Computed values

When an In atom (neighbours O at 2.09, 2.10, 2.12, 2.14 and 2.18 Å; nearest metal Zn at 2.94 Å; 5.31 Å from the defect) at an O vacancy holding one H (charge 0; as H on metal; the missing O was bonded to 3 In and 1 Zn; nearest metals In at 1.8 Å, Zn at 2.2 Å, In at 2.5 Å, In at 2.7 Å and In at 2.8 Å) in amorphous InGaZnO4 of low density (5.53 g/cm³) is calculated with HSE06 on r²SCAN geometries (remark: a learned potential made the glass; it may ionize in a larger cell; this form is never the stable one in HSE06), the site-projected s spin magnetisation (PAW sphere) is 0.005 electrons, the n<sub>p</sub>↑ − n<sub>p</sub>↓ within the atomic PAW sphere is 0.003 electrons and the d spin density integrated over the atom's PAW sphere is 0.001 electrons.